Computed values

According to r²SCAN, Pb2UCoO6 (Fm-3m, No. 225) has a largest local spin magnetic moment μ_spin of 2.560 μ_B.
According to BEEF-vdW, the (100) surface of CrSnO4 (I-4m2) (7.6 Å film) has a largest local spin magnetic moment μ_spin of 1.996 μ_B.